Simulation summary

We ran GLLB-SC on ordered Ga₀.₇₅Al₀.₂₅As (P3m1, no. 156) and found that its theoretical minimum direct energy gap is 1.208 eV. As measured, Ga0.75Al0.25As (alloy, F-43m) has a band gap of 1.81 eV (film, 300 K, direct, reflectivity).
When Si substituting for C in HfNbC2 (P3m1) (1 in 18) is calculated with DFT-r2SCAN, the average DOS within approximately ±0.4 eV of the Fermi level is 0.359 states/eV per atom.
We ran DFT-PBEsol on a neutral W vacancy (next to 6 Se) in ordered W₀.₇₅Mo₀.₂₅SeTe (P3m1, no. 156) (simulation box of 36 atoms) (remark: doubtful: the moment doesn't fit the electron count, so bands are partly filled on this k-mesh) and found that its net spin magnetic moment per cell is 0.952 Bohr magnetons and its largest single-site spin moment (m_max) is 0.070 Bohr magnetons.
We ran DFT (LDA) on a sheet of AuBr (P4₂/ncm, no. 138) (1L nanosheet) (remark: doubtful) and found that its directional harmonic mean hole mass ⟨1/m_h*⟩⁻¹ is 0.762 m_0.
When the NiSi (110) surface (Pmmn, no. 59) (8.8 Å thick film) is calculated with DFT-PBEsol, the work function Φ is 4.86 eV. Measurements on NiSi (Pnma) find a work function of 4.7 eV.
When a sheet of 1T-HfSe2 (P-3m1) (2 layers) is calculated with PBE+D3(BJ), the cleavage energy E_cl is 0.45 J/m2.
We ran DFT-r2SCAN on PbK₂PBr (Cmmm, no. 65) (remark: doubtful: the k-mesh, or the interpolation on it, may be too coarse) and found that its ω_max(Γ) of the simulation cell is 275.8 1/cm.
We ran DFT-PBEsol on a neutral C vacancy (next to 6 Ti) in Al₂NbTi₃C₂ (P3m1, no. 156) (simulation box of 32 atoms) and found that its average DOS within approximately ±0.4 eV of the Fermi level is 0.465 states/eV per atom.
When neutral antisite Ga on the In sublattice (site 2 of 3) in Ga₄In₃As₇ (Cm, no. 8) (simulation box of 42 atoms) is calculated with DFT-PBE, the average outward displacement of the defect's nearest neighbors is -0.135 angstrom and the max. displacement of host atoms is 0.155 angstrom.
When a sheet of Sn₂NBr (Pmn2₁, no. 31) (2-layer stack) is calculated with PET-MAD-S 1.6+D3(BJ) (machine-learned potential), the cleavage energy E_cl is 0.34 J/m2.
We ran DFT (LDA) on a sheet of ReWS4 (Pm) (2 layers) and found that its work function Φ is 4.54 eV.
When the ordered Ge₀.₅SiSn₀.₅C (100) surface (Imm2, no. 44) (7.8 Å thick film) is calculated with DFT-PBEsol, the average DOS within approximately ±0.2 eV of the Fermi level is 0.164 states/eV per atom.
When the MoK₂Cl₆ (111) surface (Fm-3m, no. 225) (11.2 Å thick film) is calculated with DFT-PBEsol, the surface formation energy is 0.07 J/m2.
When the (010) surface of WMo (Cmmm) (6.7 Å film) is calculated with DFT-PBE, the work function Φ is 4.77 eV.
When a neutral Li vacancy in SnLi₂N₂ (P-3m1, no. 164) (simulation box of 45 atoms) is calculated with DFT-PBEsol, the average outward displacement of the defect's nearest neighbors is -0.084 angstrom and the max. displacement of host atoms is 0.291 angstrom.
When BaSrCu4O4 (I-4m2) is calculated with PBEsol+U, the average volume per atom is 15.4 Å³/atom.
When the (010) surface of ZrTiN2 (Pmmn) (4.4 Å film) is calculated with DFT-PBEsol, the average DOS within approximately ±0.2 eV of the Fermi level is 0.488 states/eV per atom.
We ran DFT-r2SCAN on RuTeSe (P2₁3, no. 198) and found that its ω_max(Γ) of the simulation cell is 252.7 1/cm and its mixing enthalpy with respect to Pa-3 RuTe₂ and Pa-3 RuSe₂ is 10.78 meV/atom.
We ran optB86b-vdW on a sheet of 2H-TaS2 (P63/mmc) (2 layers) and found that its average DOS within approximately ±0.2 eV of the Fermi level is 0.747 states/eV per atom.
We ran DFT-PBE on the CuIr (11-20) surface (P-6m2, no. 187) (5.3 Å thick film) (remark: doubtful: it includes the strain energy of another functional's geometry) and found that its surface formation energy is 2.19 J/m2.
When a neutral As vacancy in Pd₂BaAs₂ (P2/m, no. 10) (simulation box of 30 atoms) is calculated with DFT-r2SCAN, the average DOS within approximately ±0.4 eV of the Fermi level is 0.398 states/eV per atom.
When the (100) surface of Hf2Mo2CN (Cmmm) (7.0 Å film) is calculated with DFT-PBE, the work function Φ is 3.74 eV.
When the pyrite-type PtP₂ (001) surface (Pa-3, no. 205) (11.4 Å thick film) is calculated with HSE06@PBE (remark: doubtful: the step to a band edge, which was taken from another method's bands, may not hold here), the electron affinity (EA) is 5.24 eV.
When Co substituting for Ru in marcasite-type RuSb2 (Pnnm) (1 in 8) is calculated with PET-OMat-S+D3(BJ) (machine-learned potential), the substitution energy is 0.31 eV.
When Cd₆TeSSe₄ (Cm, no. 8) is calculated with revPBE, the average electron effective mass is 0.08 m_0.
When Fe substituting for Ga (site 1 of 4) in Ga4PAs3 (R3m) (under -0.5% of biaxial strain in the (0001) plane ({111} on the underlying cubic axes), 1 in 16) is calculated with DFT (LDA) (remark: doubtful: the moment doesn't fit the electron count, so bands are partly filled on this k-mesh), the net spin magnetic moment per cell is 3.454 Bohr magnetons and the largest single-site spin moment (m_max) is 2.688 Bohr magnetons.
We ran DFT (LDA) on neutral interstitial C in Au₅Ba (P6/mmm, no. 191) (36-site supercell, μ_Au at the Au-rich limit) and found that its E_form is 4.06 eV.
When the PdPtSe₄ (010) surface (P2₁/c, no. 14) (5.8 Å thick film) is calculated with DFT-PBEsol, the theoretical energy band gap is 0.00 eV.
We ran DFT-r2SCAN on neutral interstitial O in NbTaCN (P3m1, no. 156) (simulation box of 36 atoms) and found that its average DOS within approximately ±0.4 eV of the Fermi level is 0.443 states/eV per atom.
When a neutral Zn vacancy in ordered Mg₀.₅Zn₀.₅O (R-3m, no. 166) (-1.6% biaxial strain in the (0001) plane (cubic {111}), 28-atom supercell, referenced to the pure elements) is calculated with LAK (remark: doubtful: it includes the strain energy of another functional's geometry), the E_form is 5.43 eV.
When neutral interstitial Ni in Ni₂CoSi₆ (Immm, no. 71) (simulation box of 36 atoms) is calculated with DFT-PBE, the average DOS within approximately ±0.4 eV of the Fermi level is 0.204 states/eV per atom.
We ran WC on a neutral Rh-on-Mo antisite in MoRh (R-3m) (under -1% of biaxial strain in the (0001) plane ({111} on the underlying cubic axes), 32-atom cell, Mo-rich) (remark: doubtful: it includes the strain energy of another functional's geometry) and found that its E_form is -0.47 eV.